Computed values

- O5Ti2V [C2/c, No. 15]: DFT-r2SCAN calculated E_gap 0.25 eV
- CaH6MnNa [F-43m, No. 216]: DFT-HSE06 calculated E_gap 2.69 eV
- ErRbTe4 [P4/nbm, No. 125]: DFT-HSE06 (remark: 4f levels left out) calculated E_gap 0.66 eV
- Ga31O45(BO3) [P1]: r2SCANh calculated E_gap 3.93 eV
- Cu2Se3Te [P21, No. 4]: HSE06+D3 calculated E_gap 0.00 eV
- B4O11Sc2Sr2 [P-1, No. 2]: DFT-HSE06 calculated E_gap 6.52 eV
- dilead trioxide [P21/c, No. 14]: G0W0 with spin-orbit coupling calculated E_gap 2.22 eV
- BiOS [I4/mmm, No. 139]: DFT-HSE06 calculated E_gap 1.11 eV
- K2NiF4-type dicalcium germanate: DFT-HSE06 calculated E_gap 5.18 eV
- Ag2HgSnTe4 [I-42m, No. 121]: DFT-HSE06 calculated E_gap 0.27 eV
- AlCuSe4Si [I-4, No. 82]: DFT-HSE06 calculated E_gap 3.14 eV
- Cu7Ni3 [C2/m, No. 12]: r2SCAN+rVV10 calculated E_gap 0.00 eV
- Nb2Pd3Se8 [Pbam, No. 55]: G0W0 with spin-orbit coupling calculated E_gap 0.90 eV
- InN2Sc [Pmc21, No. 26]: DFT-HSE06 calculated E_gap 2.77 eV
- Mg3Al4Mo(HPO4)4(PO4)4·8H2O [P1, No. 1]: PBE0 calculated E_gap 3.45 eV
- BC7Ti8V24 [Pm, No. 6], no spin: DFT-r2SCAN calculated E_gap 0.00 eV